HfAu3 (Pmmn); DFT (r2SCAN); N(E_F) 0.41 per eV per atom